bare TiN(100) versus amorphous SiO2 with 4.1 OH per nm², initial uptake of WF6 after the inhibitor butanethiol (100 Pa; a full layer wherever it stays), precursor at 10 Pa / transition-state theory on optB88-vdW//r²SCAN+rVV10 (no better than guessing on published processes) (remark: r2SCAN+rVV10 missed its lab check on sticking probabilities; first steps on ideal surfaces, not a film's selectivity; one patch of a glass that a learned potential made; the limits are for a further step that takes 1 s or no time; the slab has a lower form; this approach missed its lab check on selectivity; uptake on TiN(100) may be too high) / log₁₀ of uptake rate on TiN(100) over SiO2 (lower limit, 250 °C): -13.1 / log₁₀ of uptake rate on TiN(100) over SiO2 (lower limit, 400 °C): -11.0 / log₁₀ of uptake rate on TiN(100) over SiO2 (lower limit, 550 °C): -11.1 / log10 of the TiN(100)/SiO2 uptake rate ratio, upper limit, at 250 °C: -11.3 / log10 of the TiN(100)/SiO2 uptake rate ratio, upper limit, at 400 °C: -8.7 / log10 of the TiN(100)/SiO2 uptake rate ratio, upper limit, at 550 °C: -7.1